Task: estimate the PBEsol result for the (100) surface of CaPd2Si2 in I4/mmm (6.2 Å film).
Answer: surface formation energy 1.34 J/m^2

Q: What does r²SCAN give for Hf_Ti in Heusler InNi₂Ti (doped with 25% hafnium)?
A: The DOS within ~0.4 eV of EF is 0.716 states/eV per atom.

Q: What does LDA give for W₃GeSi₅ in Fmm2, no. 42?
A: The DOS within ~0.4 eV of EF is 0.153 states/eV per atom.

Task: estimate the LDA result for Sb_W (site 1 of 2) in WSiC₂ in P3m1, no. 156 (1/8 substitution) (remark: doubtful: it includes the strain energy of another functional's geometry).
Answer: substitutional energy 2.56 eV

Task: estimate the PBEsol result for ordered Ga₀.₂Al₀.₈P in I-4, no. 82.
Answer: density ρ 2.707 g/cm3, mean nearest-neighbor separation 2.364 Å, a-axis lattice constant 8.641 Å, length of lattice vector c 5.465 Å and mean interatomic distance between phosphorus and its 4 nearest neighbouring atoms 2.366 Å

Task: estimate the PET-MAD-S 1.6 (machine-learned potential) result for ZnCu₆ in R-3m, no. 166.
Answer: formation enthalpy -0.02 eV atom⁻¹

Q: What does r²SCAN give for zinc blende Si₀.₅Ge₀.₅?
A: The average volume per atom is 21.3 A^3/atom.

Task: estimate the rSCAN result for neutral Rh_Cu in Al₂CuRh in P4/mmm, no. 123 (32 atoms per supercell, pure elements as reference) (remark: doubtful: it includes the strain energy of another functional's geometry).
Answer: energy of formation -1.82 eV

Task: estimate the PBE+D3(BJ) result for the (100) surface of Zn3SSe2 in Cmc21 (5.9 Å film) (remark: doubtful: it includes the strain energy of another functional's geometry).
Answer: surface formation energy 0.63 J/m^2

Q: What does PBEsol give for Mg4ZnO5 in Immm?
A: The computed minimum direct energy gap is 3.499 eV.

Q: What does PBE0@PBE give for the (110) surface plane of cubic CsO₄Cl (5.7 Å thick) (remark: doubtful: the cells may differ in a second way, such as a distortion that only some of them made, so their differences needn't come from the stated change)?
A: The computed minimum direct energy gap is 7.749 eV.

Task: estimate the PBEsol result for SnHfO₄ in Cmmm, no. 65.
Answer: average volume per atom 12.3 A^3/atom

Task: estimate the PBE result for Se_N (site 1 of 6) in Nb₃TiHf₂N₆ in P3m1, no. 156 (1/24 substitution).
Answer: substitutional energy 5.35 eV

In the lab, SiO2 (amorphous) shows an ionisation energy of 9.4 eV.
Q: What does PBE give for the (100) surface plane of low cristobalite (silicon(IV) oxide) (5.1 Å thick)?
A: The ionisation energy is 8.53 eV.

Q: What does r²SCAN give for the (100) surface plane of ordered TiSi₀.₅Ge₁.₅ in C2, no. 5 (8.6 Å thick)?
A: The DOS within ~0.2 eV of EF is 0.450 states/eV per atom.

Q: What does SevenNet-0 (machine-learned potential) give for NbTi₂Hf₂C₃N₂ in Imm2, no. 44?
A: The compression modulus is 276 GPa.